Calculated properties

Mo on the Al site at the coincidence interface between RuAl(110) and Ta-terminated TaN(0001) in the WC structure, substituting for Al 3.2 Å from the interface plane, one solute atom per 1.51 nm², matched at 6:10 surface cells, rotated by 24.7°, TaN strained by 1.6% and -0.5% | r2SCAN (remark: not checked against measurements; an idealized interface, with no sites tried inside the TaN) | segregation energy E_seg (zero: solute substituting in bulk RuAl, negative: bound) 0.09 eV
bare (-111)-oriented monoclinic ZrO₂ surface, ordered monolayer of the carboxylic acid C13H10O2 (R-COOH → RCOO* + H*, R = biphenyl-4-yl, H* on a surface anion), 4.51 molecules per nm², 2 per cell | rev-vdW-DF2 (remark: this kind of calculation missed its lab check; such tilts were far too large) | average angle between the molecular tails and the surface normal 14 deg